Computed values

amorphous In-Ga-Zn oxide (In:Ga:Zn = 1:1:2), metal atom (of those within 4 Å) whose 1s level changes most at an O vacancy (charge +2)
functional: LAK ΔSCF on r²SCAN geometries
remark: not checked against measurements; a learned potential made the glass; most sites include a lasting rearrangement of the glass
In 3d XPS BE shift variability between sites where the probed atom is In (1 SD, n = 6): 0.40 eV

amorphous indium gallium zinc oxide with an atomic ratio of In:Ga:Zn = 10:1:1, metal with a share of the trapped electrons at an O vacancy holding one H (charge -1; with two electrons trapped on metals)
functional: r²SCAN ΔSCF
remark: not checked against measurements; a learned potential made the glass; most sites may ionize in a larger cell; some sites include a lasting rearrangement of the glass; most sites are probably less stable than at charge +1
In 3d XPS BE shift variability between sites where the probed atom is In (1 SD, n = 11): 0.29 eV

amorphous indium gallium zinc oxide with an atomic ratio of In:Ga:Zn = 2:3:1, metal with a share of the trapped electrons at an O vacancy holding one H (charge -1; with two electrons trapped on metals)
functional: HSE06 ΔSCF on r²SCAN geometries
remark: not checked against measurements; a learned potential made the glass; most sites may ionize in a larger cell; some sites include a lasting rearrangement of the glass; most sites are probably less stable than at charge +1
In 3d XPS BE shift variability between sites where the probed atom is In (1 SD, n = 5): 0.39 eV

amorphous indium gallium zinc oxide with an atomic ratio of In:Ga:Zn = 3:2:1, metal with a share of the trapped electrons at interstitial H (charge -1; with two electrons trapped on metals)
functional: r²SCAN ΔSCF
remark: not checked against measurements; a learned potential made the glass; some sites may ionize in a larger cell; most sites include a lasting rearrangement of the glass; most sites are probably less stable than at charge +1
In 3d XPS BE shift variability between sites where the probed atom is In (1 SD, n = 15): 0.25 eV

a-In-Zn-O (cation ratio In:Zn = 2:1), metal with a share of the trapped electrons at an O vacancy holding one H (charge -1; with two electrons trapped on metals)
functional: r²SCAN ΔSCF
remark: not checked against measurements; a learned potential made the glass; most sites may ionize in a larger cell; some sites aren't minima in HSE06; most sites include a lasting rearrangement of the glass; most sites are probably less stable than at charge +1
In 3d XPS BE shift variability between sites where the probed atom is In (1 SD, n = 4): 0.10 eV

amorphous indium gallium zinc oxide with an atomic ratio of In:Ga:Zn = 3:1:1, nearest metal to an H on metal at interstitial H (charge -1)
functional: r²SCAN ΔSCF
remark: not checked against measurements; a learned potential made the glass; most sites include a lasting rearrangement of the glass; most sites probably have a lower form
In 3d XPS BE shift variability between sites where the probed atom is In (1 SD, n = 10): 0.19 eV

amorphous In-Ga oxide (In:Ga = 2:1), nearest metal to an H on metal at an O vacancy holding one H (charge +1)
functional: r²SCAN ΔSCF
remark: not checked against measurements; a learned potential made the glass; some sites include a lasting rearrangement of the glass
In 3d XPS BE shift variability between sites where the probed atom is In (1 SD, n = 4): 0.30 eV

a-In-Ga-O (cation ratio In:Ga = 1:2), metal with a share of the trapped electrons at interstitial H (charge -1; with two electrons trapped on metals)
functional: LAK ΔSCF on r²SCAN geometries
remark: not checked against measurements; a learned potential made the glass; some sites may ionize in a larger cell; most sites include a lasting rearrangement of the glass; most sites are probably less stable than at charge +1
In 3d XPS BE shift variability between sites where the probed atom is In (1 SD, n = 12): 0.40 eV

amorphous In-Ga-Zn oxide (In:Ga:Zn = 2:1:1), nearest metal to an H on metal at an O vacancy holding one H (charge -1; with two electrons trapped on metals)
functional: HSE06 ΔSCF on r²SCAN geometries
remark: not checked against measurements; a learned potential made the glass; most sites may ionize in a larger cell; some sites include a lasting rearrangement of the glass; most sites are probably less stable than at charge +1
In 3d XPS BE shift variability between sites where the probed atom is In (1 SD, n = 4): 0.22 eV
Zn 2p XPS BE shift variability between sites where the probed atom is Zn (1 SD, n = 6): 0.16 eV

a-InGaZnO4 (cooling rate 270 K/ps), metal with a share of the trapped electrons at interstitial H (charge -1; with two electrons trapped on metals)
functional: HSE06 ΔSCF on r²SCAN geometries
remark: not checked against measurements; a learned potential made the glass; some sites may ionize in a larger cell; some sites aren't minima in HSE06; some sites include a lasting rearrangement of the glass; most sites are probably less stable than at charge +1
In 3d XPS BE shift variability between sites where the probed atom is In (1 SD, n = 35): 0.30 eV

amorphous indium gallium zinc oxide with an atomic ratio of In:Ga:Zn = 5:1:6, metal with a share of the trapped electrons at interstitial H (charge -1; with two electrons trapped on metals)
functional: r²SCAN ΔSCF
remark: not checked against measurements; a learned potential made the glass; most sites may ionize in a larger cell; some sites aren't minima in HSE06; most sites include a lasting rearrangement of the glass; most sites are probably less stable than at charge +1
In 3d XPS BE shift variability between sites where the probed atom is In (1 SD, n = 17): 0.18 eV
Zn 2p XPS BE shift variability between sites where the probed atom is Zn (1 SD, n = 7): 0.31 eV

amorphous In-Ga-Zn oxide (In:Ga:Zn = 3:1:2), nearest metal to an H on metal at interstitial H (charge -1)
functional: LAK ΔSCF on r²SCAN geometries
remark: not checked against measurements; a learned potential made the glass; some sites include a lasting rearrangement of the glass; most sites probably have a lower form
In 3d XPS BE shift variability between sites where the probed atom is In (1 SD, n = 8): 0.22 eV

amorphous indium gallium zinc oxide with an atomic ratio of In:Ga:Zn = 4:1:1, nearest metal to an H on metal at an O vacancy holding one H (charge +1)
functional: HSE06 ΔSCF on r²SCAN geometries
remark: not checked against measurements; a learned potential made the glass; some sites include a lasting rearrangement of the glass
In 3d XPS BE shift variability between sites where the probed atom is In (1 SD, n = 8): 0.20 eV